DFT results

TASK gives V_O with 2 N substituting for 2 adjacent O, near the amorphous SiO<sub>2</sub>/amorphous InGaZnO<sub>4</sub> interface (3.3 Å into the a-InGaZnO<sub>4</sub> from interface 1) (remark: one site in one model; a metastable level in HSE06; the glass itself may hold the carrier; includes a wider rearrangement of the stack; an unsure charge correction; the same calculation in HSE06 missed its lab check) a transition level above valence band of amorphous InGaZnO4 (+5/+4) of 0.78 eV.